Computed values

clean GaAs(110) slab, surface As atom (bonded to 3 Ga, and to Si of the adsorbate; 0.3 Å below the adsorbate-free surface's top heavy atom) beside the adsorbed product of the step SiH3(NiPr2) → SiH3* + NiPr2*, surface coverage 0.74 nm⁻²
functional: PBEsol ΔSCF on r2SCAN+rVV10 geometries
remark: its lab check passed, but had no case like this; its calibration, in a metal, may not carry over; the product may have lower forms
E_B(As 3d5/2) (adsorbate-free surface E_vac = 0, calibrated to one experimental line): 46.05 eV